According to r2SCAN+rVV10, AgTe2Se4 in #2 has a formation energy per atom of 0.02 eV/atom.